DFT results

hydroxylated m-HfO₂(1̄11) with terminal and bridging OH coverages of 2.3 and 2.3 nm⁻², surface Hf atom (bonded to 6 O, and to O of the adsorbate; 1.8 Å below the adsorbate-free surface's top heavy atom) beside intact adsorbed CO2, coverage = 0.76/nm2 by HSE06 ΔSCF on r2SCAN+rVV10 geometries (remark: its lab check passed, but had no case like this; its calibration, in a metal, may not carry over; at best metastable, as a reacted form is lower; less sure for a transition metal in a compound) -> binding energy E_b of the hafnium 4f7/2 level with respect to the vacuum level of the surface without adsorbates (calibrated to one measured line) 21.54 eV